r2SCAN gives the intermetallic FeNi₄(151) surface [Cmmm] (remark: on (151), next to Fe and Ni) a r2SCAN final-state (FS) energy of H₂O split into neighbouring adsorbates of -1.24 eV.

r2SCAN predicts that a (010) slab of hafnium zirconium nitride (HfZr₂N) [Cmc2₁] (remark: on (010), next to Hf and Zr) has a r2SCAN final-state (FS) energy of H₂O split into neighbouring adsorbates of -3.58 eV.